Simulation summary

When a (100) slab of zircon-type ScVO₄ is calculated with r²SCAN, the surface energy is 0.60 J/m2.
When ilmenite-type LiNbO₃ is calculated with r2SCANh, the static dielectric constant is 21.2. In experiments on LiNbO3 (R3c), the static permittivity is 28 (single crystal, along polar axis).